Formula  Space group  System  Theory  Remark  Electron affinity [eV]  expt.
cadmium bromide  -  free-standing 2D crystal  PBE  -  4.05  -
CdScInO₄  R3m  (112̄0) surface plane, 7.0 Å film  r²SCAN  -  3.77  -
SnSeS  Imma  (110) surface plane, 5.4 Å film  PBE+D3(BJ)  -  4.80  -
LaYO3  C2/m  (001) surface, 11.4 Å film  r²SCAN  -  1.22  -
zinc-blende InSb  F-43m  (110) surface, 6.9 Å film  PBEsol  -  4.48  electron affinity 4.59 eV (single crystal, (110) face, photoelectric threshold minus gap)
vanadium(III) chloride  R3̄  free-standing 2D crystal, 1 layer  r²SCAN+rVV10  -  6.01  -
rhombohedral Al4C3  R-3m  (10-11) surface, 8.7 Å film  PBEsol  -  2.88  -
Ge₃Si₂C  Imm2  (100) surface plane, 9.1 Å film  r²SCAN  -  4.84  -
SnGe2Sb6Te12  -  sheet  PW91  -  4.29  -
HfZrSe₄  C2/m  free-standing 2D crystal, 1 layer  PBE+D3(BJ)  -  5.09  -
Ga3Te2Se  -  sheet  revPBE  doubtful  3.66  -
hexagonal gallium telluride  P6₃/mmc  free-standing 2D crystal, 3 layers  r²SCAN+D3(BJ)  -  4.14  -
MoW₃S₈  R3m  free-standing 2D crystal, 2 layers  r²SCAN+D3(BJ)  doubtful  4.07  -
chalcopyrite CdGeAs2  I-42d  (110) surface, 4.2 Å film  PBEsol  -  4.39  -
GeSiCSn  P3m1  (112̄0) surface plane, 3.7 Å film  PBE  -  4.10  -
CdS  P63mc  (10-10) surface, 10.9 Å film  PBE  -  4.60  CdS (wurtzite, P63mc): electron affinity 4.73 eV
berndtite (tin disulfide)  P3̄m1  free-standing 2D crystal, 2 layers  PBE+D3(BJ)  -  5.23  SnS2 (P-3m1): electron affinity 4.16 eV (single crystal, 300 K, slight surface contamination, possible band bending, XPS and IPES)
SiSn  Amm2  (010) surface plane, 10.7 Å film, hydrogen-capped  PBE  -  4.00  -
Si₂GeN₄  P2₁/m  (010) surface plane, 5.9 Å film  PBE  -  4.49  -
MgH4ZnO4  P2/m  sheet, 1 layer  LDA  -  0.95  -
quartz-type germanium dioxide  -  (0001) surface plane, 9.5 Å film  HSE06@PBE  -  4.40  -
Zr8S12TeSe3  -  sheet  PBE  -  5.22  -
Na₃Cl₂Br  I4/mmm  (110) surface plane, 11.4 Å film  WC  -  1.83  -
boron nitride  P6̄m2  free-standing 2D crystal, 3 layers  rev-vdW-DF2  -  1.56  BN (cubic, F-43m): electron affinity -0.3 eV
tetradymite-type Bi₂Se₂Te  -  free-standing 2D crystal, 2 layers  HSE06@PBE  -  4.58  -
InAlNSb  R3m  (112̄0) surface plane, 7.7 Å film  LDA  -  4.67  -
Na₂LiGaAs₂  Cmce  (110) surface plane, 9.2 Å film  HSE06@PBE  -  3.13  -
CaMg₂Sb₂  P3̄m1  (101̄1) surface plane, 14.2 Å film  rSCAN  -  4.01  -
Bi3SbTe6  -  neutral Te vacancy (site 4 of 6) in a sheet, 20-atom cell  rSCAN  -  4.49  -
In₅P₄As  Imm2  (100) surface plane, 4.2 Å film  PBE  -  3.56  -
Ga₂TeSe  P3m1  free-standing 2D crystal, 3 layers  PBE+D3(BJ)  doubtful  3.88  -
hexagonal zinc sulfide  -  (101̄0) surface plane, 16.2 Å film  HSE06  -  2.93  ZnS (phase not stated): electron affinity 3.9 eV (300 K)